## AlMe3 adsorbed on β-Si3N4(0001) with 6.0 OH and 6.0 NH per nm², 0.67 intact molecules per nm²
r2SCAN+rVV10 results
remark: the surface is metastable, as it has a lower form
net Bader charge on the adsorbate: 0.05 e
vacuum level shift on adsorption: 0.07 eV

## Si(CH3)(OC(CH3)(CHC(CH3)(O)))(ads) on Ir(111)
rev-vdW-DF2 results
net Bader charge on the adsorbate: 0.56 e
work function change on adsorption (one adsorbate per 1.03 nm²): -1.30 eV
highest harmonic wavenumber of the adsorbate: 3058 cm-1

## acetylacetonato complex Rh(acac)(CO) adsorbed on the (211) face of rhodium, acac: acetylacetonate
rev-vdW-DF2 results
net Bader charge on the adsorbate: -0.50 e
work function change on adsorption (one adsorbate per 1.78 nm²): -0.12 eV
highest harmonic wavenumber of the adsorbate: 3047 cm-1

## AlMe2Cl adsorbed on Ru(0001), with a quarter layer of O in hcp hollows (2×2), 0.99 intact molecules per nm²
r2SCAN+rVV10 results
net Bader charge on the adsorbate: 0.20 e
work function change on adsorption: 0.00 eV

## Si3H8/CoSi2(111) (Si-terminated, Si precoverage 16.1 nm⁻²), slab cell with a surface area of 1.12 nm²
rev-vdW-DF2 results
net Bader charge on the adsorbate: -0.06 e
work function change on adsorption: -0.08 eV
highest harmonic wavenumber of the adsorbate: 2143 cm-1

## CCHCHCHC on the Al/Ni-terminated (110) surface of NiAl at an initial O coverage of 8.5 atoms nm⁻², slab cell with a surface area of 0.94 nm²
rev-vdW-DF2 results
remark: the layer rearranges into a higher form than its reference, and a lower one may exist
net Bader charge on the adsorbate: -2.14 e
work function change on adsorption: -0.69 eV
highest harmonic wavenumber of the adsorbate: 3093 cm-1

## AlCl3 adsorbed on fluorinated α-Al2O3(0001), with 15.3 bridging F per nm², coverage 0.73 per nm², intact
r2SCAN+rVV10 results
net Bader charge on the adsorbate: 0.04 e
vacuum level shift on adsorption: 0.33 eV

## NO adsorbed on bare InP(110), coverage 0.68 per nm², intact
r2SCAN+rVV10 results
remark: a bond of the surface opens
net Bader charge on the adsorbate: -1.74 e
vacuum level shift on adsorption: 0.09 eV
magnitude of the adsorbate's Hirshfeld spin moment: 0.45 μB

## Al(CH3)2ClI on Al-terminated θ-CuAl2(001)
rev-vdW-DF2 results
net Bader charge on the adsorbate: -0.87 e
work function change on adsorption (one adsorbate per 1.46 nm²): 0.19 eV
highest harmonic wavenumber of the adsorbate: 3016 cm-1

## Mo(N(CH3)2) adsorbed on Si-terminated hexagonal MoSi2(10-11)
rev-vdW-DF2 results
net Bader charge on the adsorbate: 0.20 e
work function change on adsorption (one adsorbate per 1.07 nm²): -0.90 eV
highest harmonic wavenumber of the adsorbate: 3011 cm-1

## SiMe3F adsorbed on α-cristobalite SiO2(101) with 2.4 OSiMe3 and 2.4 OH per nm², 0.61 intact molecules per nm²
r2SCAN+rVV10 results
remark: distant slab atoms move, so it may depend on the cell's size; one of several forms of this termination
net Bader charge on the adsorbate: 0.00 e
vacuum level shift on adsorption: -0.10 eV

## surface-bound TiBr on aluminum-terminated Al3Ti(110)
rev-vdW-DF2 results
remark: the program warned about an electronic state
net Bader charge on the adsorbate: 0.41 e
work function change on adsorption (one adsorbate per 1.4 nm²): 0.46 eV
highest harmonic wavenumber of the adsorbate: 353 cm-1

## SiHBr2 adsorbate on the silicon-terminated (111) face of TiSi2 in the C54 structure
rev-vdW-DF2 results
net Bader charge on the adsorbate: -0.45 e
work function change on adsorption (one adsorbate per 1.36 nm²): 0.44 eV
highest harmonic wavenumber of the adsorbate: 2086 cm-1

## CH3O adsorbate on the Co/Si-terminated CoSi(100) facet
rev-vdW-DF2 results
net Bader charge on the adsorbate: -0.77 e
work function change on adsorption (one adsorbate per 1.17 nm²): -0.33 eV
highest harmonic wavenumber of the adsorbate: 3030 cm-1

## AlMe3 adsorbed on chlorinated rutile TiO2(110), with 2.6 terminal Cl and 2.6 bridging Cl per nm², 0.87 intact molecules per nm²
r2SCAN+rVV10 results
remark: at best metastable, as a reacted form is lower in r2SCAN+rVV10
net Bader charge on the adsorbate: 0.36 e
vacuum level shift on adsorption: -0.39 eV

## atomic B adsorbed on Mo(110) precovered with 8.0 O per nm², 1.12 nm² cell
rev-vdW-DF2 results
net Bader charge on the adsorbate: -0.88 e
work function change on adsorption: 0.25 eV
highest harmonic wavenumber of the adsorbate: 819 cm-1

## adsorbed cyclo[CH(SiH2)CHCHCHCH] on the Si-terminated IrSi(011) surface (axes b < a < c)
rev-vdW-DF2 results
net Bader charge on the adsorbate: -0.67 e
work function change on adsorption (one adsorbate per 1.57 nm²): -0.48 eV
highest harmonic wavenumber of the adsorbate: 3105 cm-1

## SiMe2(NMe2)2 adsorbed on amorphous Si2N2O with 1.7 NH2, 3.4 OH and 3.4 NH per nm², 0.85 intact molecules per nm²
r2SCAN+rVV10 results
remark: one small patch, and a learned potential made the glass; the surface is metastable, as it has a lower form
net Bader charge on the adsorbate: 0.05 e
vacuum level shift on adsorption: -0.57 eV

## GaCl3 adsorbed on hydroxylated wurtzite ZnO(10-10), with 3.0 terminal OH, 3.0 bridging OH and 3.0 H2O per nm², coverage 0.75 per nm², intact
r2SCAN+rVV10 results
remark: a bond of the surface opens
net Bader charge on the adsorbate: -0.14 e
vacuum level shift on adsorption: 1.15 eV

## SiH2F* on Si-terminated t-WSi2(112)
rev-vdW-DF2 results
remark: some starts fell apart, so it may be short-lived
net Bader charge on the adsorbate: 0.00 e
work function change on adsorption (one adsorbate per 1.24 nm²): 0.21 eV
highest harmonic wavenumber of the adsorbate: 2141 cm-1

## AlH(CH3) adsorbed on Al-terminated RuAl(100)
rev-vdW-DF2 results
net Bader charge on the adsorbate: 0.23 e
work function change on adsorption (one adsorbate per 1.07 nm²): 0.15 eV
highest harmonic wavenumber of the adsorbate: 3006 cm-1

## BuOH adsorbed on bare RuO2(110), coverage 0.85 per nm², intact
r2SCAN+rVV10 results
remark: the slab's magnetism is unchecked; the slab's magnetism is probably much exaggerated
net Bader charge on the adsorbate: 0.18 e
work function change on adsorption: -0.96 eV
magnitude of the adsorbate's Hirshfeld spin moment: 0.01 μB

## surface-bound CH3CH2CH2C on silicon-terminated Mo3Si(110)
rev-vdW-DF2 results
net Bader charge on the adsorbate: -1.12 e
work function change on adsorption (one adsorbate per 1.35 nm²): -0.18 eV
highest harmonic wavenumber of the adsorbate: 2999 cm-1

## Ir(cyclo[CCHCHCHCH])(C2H4)2 adsorbed on Al/Ir-terminated IrAl(110)
rev-vdW-DF2 results
net Bader charge on the adsorbate: -1.54 e
work function change on adsorption (one adsorbate per 1.79 nm²): -0.74 eV
highest harmonic wavenumber of the adsorbate: 3130 cm-1